First-principles data

| crystal | system | theory | remark | result |
|---|---|---|---|---|
| H-terminated Si(110) except at the reaction site | reaction Si4H10(g) → Si2H5* + Si2H5* (dissociative adsorption) at two bonded surface atoms (bare Si and bare Si), surface supercell of 1.25 nm² | HSE06-D3(BJ)//r²SCAN+rVV10 with a ωB97M-V cluster correction | r2SCAN+rVV10 missed its lab check on barriers; a lower path may exist; crowded by its periodic images | E<sub>a</sub> from the adsorbed state 0.73 eV; ΔE<sub>TS</sub> with reactants at infinite separation as reference -0.14 eV; E<sub>a</sub>,rev 2.65 eV; ΔE‡_overall, largest rise from any state to a subsequent one 0.73 eV |
| α-cristobalite SiO<sub>2</sub>(101) surface with 4.9 single silanols/nm² | etch step (*O)3SiF + CF4(g) → (*O)2SiF2 + *OCF3 (CF4 breaking the Si-O back bond), in-plane cell area of 1.63 nm² | rev-vdW-DF2//r²SCAN+rVV10 | r2SCAN+rVV10 missed its lab check on barriers | E<sub>a</sub> (from the adsorbed state) 3.23 eV; saddle-point energy relative to the separated-reactant asymptote 3.06 eV; E<sub>a</sub>,rev 2.56 eV; effective activation energy E<sub>a</sub>,eff (greatest rise from any state to any later state) 3.23 eV |